Simulation summary

DFT-r2SCAN predicts that La2SnO [P3121] has a B0 of 60 GPa.